Calculated properties

phonons at Γ and the response to a field (r²SCAN+rVV10) predicts that rhombohedral La<sub>2</sub>GeI<sub>2</sub> in R-3m (temperature: 300, bands: hse06, carriers: holes, doping: 19) has a relative permittivity ε<sub>r</sub> (static, AMSET input) of 25.8 and an effective POP energy of 21 meV.
phonons at Γ and the response to a field (r²SCAN) gives Th3P4-type Th<sub>3</sub>Sb<sub>4</sub> (temperature: 600, bands: hse06, carriers: electrons, doping: 19) a relative permittivity ε<sub>r</sub> (static, AMSET input) of 36.6 and an effective POP energy of 19 meV.
phonons at Γ and the response to a field (r²SCAN) predicts that tetragonal barium lead titanium oxide (BaPbTi<sub>2</sub>O<sub>6</sub>) in P4mm (temperature: 300, bands: hse06, carriers: holes, doping: 19) has a relative permittivity ε<sub>r</sub> (static, AMSET input) of 115.5 and an effective POP energy of 65 meV.
phonons at Γ and the response to a field (r²SCAN+rVV10) gives cubic gold(I) sulfide in Pn-3m (temperature: 300, carriers: holes, doping: 19) a relative permittivity ε<sub>r</sub> (static, AMSET input) of 7.0 and an effective POP energy of 12 meV.
phonons at Γ and the response to a field (r²SCAN) predicts that rhombohedral BTO (temperature: 300, bands: hse06, carriers: holes, doping: 19) has a relative permittivity ε<sub>r</sub> (static, AMSET input) of 38.8 and an effective POP energy of 79 meV.
phonons at Γ and the response to a field (r²SCAN) gives zinc-blende CdS in F-43m a relative permittivity ε<sub>r</sub> (static, AMSET input) of 9.1 and an effective POP energy of 36 meV.
phonons at Γ and the response to a field (r²SCAN+rVV10) predicts that trigonal cesium rubidium platinum carbide (CsRbPtC<sub>2</sub>) in P3m1 (temperature: 300, carriers: holes, doping: 19) has a relative permittivity ε<sub>r</sub> (static, AMSET input) of 11.9 and an effective POP energy of 13 meV.
phonons at Γ and the response to a field (r²SCAN) gives α-silicon nitride (temperature: 300, bands: hse06, carriers: electrons, doping: 19) a relative permittivity ε<sub>r</sub> (static, AMSET input) of 7.7 and an effective POP energy of 101 meV.
phonons at Γ and the response to a field (r²SCAN+rVV10) predicts that rhombohedral LiSbTe<sub>2</sub> in R-3m (temperature: 300, carriers: holes, doping: 19) has a relative permittivity ε<sub>r</sub> (static, AMSET input) of 273.9 and an effective POP energy of 24 meV.
phonons at Γ and the response to a field (r²SCAN+rVV10) gives tetragonal MgZnGeSe<sub>4</sub> in I-4 (temperature: 300, carriers: holes, doping: 19) a relative permittivity ε<sub>r</sub> (static, AMSET input) of 8.4 and an effective POP energy of 29 meV.
phonons at Γ and the response to a field (r²SCAN) predicts that trigonal lithium magnesium sulfide (Li<sub>2</sub>MgS<sub>2</sub>) in P-3m1 (temperature: 300, bands: hse06, carriers: holes, doping: 19) has a relative permittivity ε<sub>r</sub> (static, AMSET input) of 10.7 and an effective POP energy of 49 meV.
phonons at Γ and the response to a field (r²SCAN) predicts that cubic Hf3N4 in I-43d (temperature: 300, bands: hse06, carriers: electrons, doping: 19) has a relative permittivity ε<sub>r</sub> (static, AMSET input) of 41.0 and an effective POP energy of 73 meV.
phonons at Γ and the response to a field (r²SCAN+rVV10) predicts that rhombohedral lithium scandium telluride (LiScTe<sub>2</sub>) in R-3m (temperature: 600, bands: hse06, carriers: electrons, doping: 19) has a relative permittivity ε<sub>r</sub> (static, AMSET input) of 21.4 and an effective POP energy of 34 meV.
phonons at Γ and the response to a field (r²SCAN) gives cubic zinc sulphide (temperature: 300, bands: hse06, carriers: holes, doping: 19) a relative permittivity ε<sub>r</sub> (static, AMSET input) of 8.5 and an effective POP energy of 42 meV.
phonons at Γ and the response to a field (PBEsol) gives TlSmSe2 in R-3m (temperature: 300, carriers: holes, doping: 19) a relative permittivity ε<sub>r</sub> (static, AMSET input) of 23.1 and an effective POP energy of 19 meV.
phonons at Γ and the response to a field (r²SCAN+rVV10) gives triclinic cesium bismuth bromide (CsBi<sub>2</sub>Br<sub>7</sub>) in P-1 a relative permittivity ε<sub>r</sub> (static, AMSET input) of 11.4 and an effective POP energy of 17 meV.
phonons at Γ and the response to a field (r²SCAN) predicts that tetragonal rubidium calcium bismuth iodide (Rb<sub>2</sub>CaBiI) in P4/nmm (temperature: 300, bands: hse06, carriers: electrons, doping: 19) has a relative permittivity ε<sub>r</sub> (static, AMSET input) of 8.5 and an effective POP energy of 10 meV.
phonons at Γ and the response to a field (r²SCAN) gives orthorhombic rubidium gold sulfide (RbAuS) in Cmcm (temperature: 300, bands: hse06, carriers: holes, doping: 19) a relative permittivity ε<sub>r</sub> (static, AMSET input) of 8.4 and an effective POP energy of 12 meV.
phonons at Γ and the response to a field (r²SCAN+rVV10) gives orthorhombic PdGeS<sub>3</sub> in Pmma (temperature: 300, carriers: holes, doping: 19) a relative permittivity ε<sub>r</sub> (static, AMSET input) of 9.0 and an effective POP energy of 25 meV.
phonons at Γ and the response to a field (r²SCAN+rVV10) predicts that tetragonal ordered Cd<sub>0.8</sub>Zn<sub>0.2</sub>Te in I-4 (temperature: 300, bands: hse06, carriers: electrons, doping: 19) has a relative permittivity ε<sub>r</sub> (static, AMSET input) of 10.5 and an effective POP energy of 21 meV.
phonons at Γ and the response to a field (r²SCAN) gives delafossite CuScO2 in R-3m (temperature: 300, bands: hse06, carriers: holes, doping: 19) a relative permittivity ε<sub>r</sub> (static, AMSET input) of 12.5 and an effective POP energy of 67 meV.
phonons at Γ and the response to a field (r²SCAN) predicts that ZnBe2S3 in Cc has a relative permittivity ε<sub>r</sub> (static, AMSET input) of 7.8 and an effective POP energy of 55 meV.
phonons at Γ and the response to a field (r²SCAN) predicts that tetragonal beryllium palladium sulfide (Be<sub>2</sub>PdS<sub>3</sub>) in P-4m2 has a relative permittivity ε<sub>r</sub> (static, AMSET input) of 9.2 and an effective POP energy of 44 meV.
phonons at Γ and the response to a field (r²SCAN+rVV10) predicts that orthorhombic HfGeTe<sub>4</sub> in Cmc2<sub>1</sub> (temperature: 600, bands: hse06, carriers: holes, doping: 19) has a relative permittivity ε<sub>r</sub> (static, AMSET input) of 16.5 and an effective POP energy of 15 meV.
phonons at Γ and the response to a field (r²SCAN) predicts that wurtzite beryllium oxide in P6<sub>3</sub>mc (temperature: 300, bands: hse06, carriers: holes, doping: 19) has a relative permittivity ε<sub>r</sub> (static, AMSET input) of 6.9 and an effective POP energy of 137 meV.
phonons at Γ and the response to a field (r²SCAN+rVV10) gives MgBeGeSe4 in I-4 (temperature: 300, carriers: holes, doping: 19) a relative permittivity ε<sub>r</sub> (static, AMSET input) of 8.7 and an effective POP energy of 35 meV.
phonons at Γ and the response to a field (r²SCAN+rVV10) predicts that cinnabar mercury telluride (temperature: 300, carriers: electrons, doping: 19) has a relative permittivity ε<sub>r</sub> (static, AMSET input) of 32.7 and an effective POP energy of 9 meV.
phonons at Γ and the response to a field (r²SCAN) gives monoclinic Ag<sub>2</sub>ZnSiS<sub>4</sub> in Pc (temperature: 300, bands: hse06, carriers: holes, doping: 19) a relative permittivity ε<sub>r</sub> (static, AMSET input) of 8.5 and an effective POP energy of 32 meV.
phonons at Γ and the response to a field (r²SCAN+D4) predicts that tetragonal gold(I) chloride in I4<sub>1</sub>/amd has a relative permittivity ε<sub>r</sub> (static, AMSET input) of 5.4 and an effective POP energy of 20 meV.
phonons at Γ and the response to a field (r²SCAN) predicts that BeP2N4 in Fd-3m (temperature: 300, bands: hse06, carriers: electrons, doping: 19) has a relative permittivity ε<sub>r</sub> (static, AMSET input) of 10.5 and an effective POP energy of 122 meV.
phonons at Γ and the response to a field (r²SCAN+rVV10) predicts that monoclinic tin disulfide in Pc (temperature: 300, carriers: holes, doping: 19) has a relative permittivity ε<sub>r</sub> (static, AMSET input) of 14.4 and an effective POP energy of 32 meV.
phonons at Γ and the response to a field (r²SCAN) gives orthorhombic bismuth aluminum oxide (Bi<sub>2</sub>Al<sub>4</sub>O<sub>9</sub>) in Pbam (temperature: 300, bands: hse06, carriers: holes, doping: 19) a relative permittivity ε<sub>r</sub> (static, AMSET input) of 12.8 and an effective POP energy of 55 meV.